First-principles data

crystal  space group  method  result  lab value
Ag<sub>2</sub>Hg<sub>3</sub>Se<sub>4</sub> (silver mercury selenide)  P-43m  r2SCAN+rVV10  bulk elastic modulus 51 GPa  -
V<sub>2</sub>O<sub>5</sub> (vanadium oxide)  C2/c  r2SCAN+rVV10  density ρ 3.15 g cm⁻³; atomization energy per atom 5.91 eV per atom  V2O5 (orthorhombic, Pmmn): cohesive energy 3802 kJ/mol, or 5.629 eV per atom (atomization energy at 0 K); V2O5 (α, Pmmn): density 3.4 g/cm³
CaAgSe2  R3m  DFT-r2SCAN  volume 24.6 Å3/atom  -
intermetallic PaNi  Cmcm  DFT-r2SCAN  enthalpy of formation -0.32 eV per atom  -